Simulation summary

| Compound | Symmetry | Functional | min. optical phonon freq. at Γ (imag. as negative) [cm-1] |
|---|---|---|---|
| K2Li4PSb | Pmm2 | HISS | 60.67 |